NaRu4P4 (Cmmm, No. 65) / r2SCAN+rVV10 / magnetic moment: 0.00 μB per atom